Q: What does r2SCAN meta-GGA give for HfZrNi4Ga2 (space group P-6m2)?
A: The D(EF) is 0.60 per eV per atom.

Q: What does r2SCAN meta-GGA give for ScMgZrZn (space group F-43m, #216)?
A: The D(EF) is 0.57 per eV per atom.

Q: What does r2SCAN meta-GGA give for Mg₂RhAu₃ (space group Pm, #6)?
A: The D(EF) is 0.43 per eV per atom.

Q: What does r2SCAN meta-GGA give for PdAg₈Au₃ (space group P2/m, #10)?
A: The D(EF) is 0.25 per eV per atom.